Computed values

Crystal & Symmetry & Case & Method & Remark & Result \\
\hline
BaTeSe & Imm2 & neutral selenium monovacancy (next to 2 Te), 36-atom cell, from the pure elements & TM & doubtful: it includes the strain energy of another functional's geometry & formation energy E_f 1.3 eV \\
SnVS3Se & Ima2 & - & r²SCAN & - & cell parameter a 7.668 Å; unit cell dimension b 10.37 Å; lattice constant c 6.728 Å; density ρ 4.281 g/cm^3; avg. NN distance r_NN 2.428 Å; mean V–neighbor distance (6 nearest neighbors) 2.426 Å \\
Mn6ZrGe6 & P6/mmm & gallium incorporated on the germanium sublattice (site 2 of 3), 16.7% Ga & AM05 & - & electronic DOS in a window of about ±0.4 eV centered on the Fermi energy 0.646 states/eV per atom; near-E_F spin polarization 23.97 %; total magnetic moment per cell 11.38 Bohr magnetons; largest on-site spin moment 1.977 Bohr magnetons \\
(11-20) lithium azide surface & R-3m & 4.9 Å film & TM & - & E_vac − E_VBM 5.7 eV \\